First-principles data

| Formula | Case | Functional | Remark | Result |
|---|---|---|---|---|
| gas-phase reaction between Sn(CH3)4 and OH yielding Sn(CH2)(CH3)3 and H2O by abstraction | - | ωB97X-D3(BJ) | - | S(products) − S(reactants) at 298 K and 1 bar 39.5 J/(mol K); vibrational zero-point term in Δ_rH -2.9 kJ/mol |
| α-cristobalite SiO2(101) with 4.9 single silanols per nm² | band of the symmetric N-C stretch of CH3 bonded to N (3 modes per cell) at the reacting site after the step Mg-O-H* + Hf(NMe2)4 → Mg-O-Hf(NMe2)3* + HNMe2 (earlier: MgCp2 binds at O-H and loses Cp as CpH, then H2O replaces the grafted group's Cp with OH, releasing CpH), 1.6 nm² cell | PBEsol | the product may have lower forms | mean bond length ⟨r⟩ of the stretching bonds 1.453 Å |
| amorphous indium-zinc oxide (1:3 In:Zn) | O atom (bonded to 1 In and 3 Zn; 3.25 Å from the defect) (the higher in coupling of 2 such) at an O vacancy holding one H (charge +1; as H on metal; the missing O was bonded to 1 In and 3 Zn; nearest metals Zn at 2.0 Å, Zn at 2.1 Å, In at 2.4 Å, Zn at 2.8 Å and Zn at 3.4 Å) | HSE06 on r2SCAN geometries | such values missed their lab check; a learned potential made the glass | C_Q(¹⁷O) 3.38 MHz |
| gaseous AlH(NH3) | name: amminehydridoaluminium | binary-encounter-Bethe (BEB) theory on G0W0 levels//ωB97X-D3(BJ) | not checked against measurements | total electron impact ionisation cross-section at 8 eV 0.677 Å²; total electron impact ionisation cross-section at 10 eV 1.81 Å²; total electron impact ionisation cross-section at 12 eV 2.84 Å²; total electron impact ionisation cross-section at 15 eV 4.18 Å²; total electron impact ionisation cross-section at 20 eV 5.86 Å²; total electron impact ionisation cross-section at 30 eV 7.70 Å² |
| (0001) surface of β-Si3N4 terminated by NH2 (6.0 nm⁻²) and NH (6.0 nm⁻²) | etch step (*N)SiF3 + COF2(g) → *N(COF) + SiF4(g) (COF2 breaking the last Si-N back bond; once the site has reacted with 2 HF; the site also has a dative bond), 1.50 nm² cell | r2SCAN+rVV10 | other bonds change too; the reference surface relaxed to a lower form | vibrational zero-point energy of the separated products relative to that of the separated reactants 0.01 eV |
| one C atom on free-standing graphene with a four-atom hole (one C and its three neighbours) | - | HSE06-D3(BJ) on r2SCAN+rVV10 geometries | barely checked against measurements | energy required to remove the atom from its most stable site to the free-atom state 8.71 eV; lowest-energy-site energy relative to adsorption on the pristine layer -7.74 eV |
| a-InGaZnO4 (6.9 OH/nm²) | band of the O-H stretch of hydrogen-bonded OH bonded to Ga and In (one mode per cell) at the reacting site after the step O-H* + O-MoO2Cl* → (O)2MoO2* + HCl (earlier: MoO2Cl2 binds at O-H and loses Cl as HCl), 1.2 nm² cell | PBEsol | not checked against measurements; one small patch, and a learned potential made the glass; the product may have lower forms; rough, from few k-points | infrared intensity per cell, sum of the two in-plane polarizations 2100 km/mol |
| Si diffusion along the Σ13 (510)[001] symmetric tilt grain boundary in fcc Al | - | PBEsol | the same calculation in r2SCAN missed its lab check | diffusion activation energy along [1-50], including any defect formation 1.42 eV |
| interstitial Sr in amorphous AlN | mean over cells' lowest sites | r2SCAN+rVV10 on r2SCAN geometries | not checked against measurements; a learned potential made the glass; a charge between them is left out, as it didn't stay on the guest | trap level E_t − E_v (2+/0) 1.86 eV |
| 5-layer stack of InSe in AbbA CaaC BccB CaaC AbbA stacking | sites lettered from the bottom, anions in capitals | LDA | not checked against measurements | a (fixed at the monolayer value) 3.951 Å; ΔV (top vacuum − bottom vacuum) 0.0 mV; P_2D (out of plane, positive upward) 0.000 pC/m |
| zircon-type hafnium silicate | diffusion of O-site Cl via O vacancies, path: the lowest for long-range travel, charge +1 | DD-r2SCAN | not checked against measurements | lowest eigenvalue of the saddle-point elastic dipole tensor relative to the orientation-averaged ground state (positive for lattice expansion) -13.2 eV; intermediate principal component of the activation elastic dipole, saddle point minus orientation-averaged ground state (positive if it expands the crystal) -4.4 eV; largest eigenvalue of ΔP_ij = P_ij(saddle) − ⟨P_ij(ground state)⟩ averaged over orientations (positive for lattice expansion) 14.4 eV |
| gaseous MgCp(NHtBu) | name: (tert-butylamido)(cyclopentadienyl)magnesium | binary-encounter-Bethe (BEB) theory on G0W0 levels//ωB97X-D3(BJ) | not checked against measurements | electron-impact ionization rate constant (Maxwellian EEDF, T_e = 2 eV) 1.3e-15 m³/s; electron-impact ionization rate constant (Maxwellian EEDF, T_e = 3 eV) 8.2e-15 m³/s; electron-impact ionization rate constant (Maxwellian EEDF, T_e = 5 eV) 4.6e-14 m³/s; electron-impact ionization rate constant (Maxwellian EEDF, T_e = 10 eV) 2.2e-13 m³/s |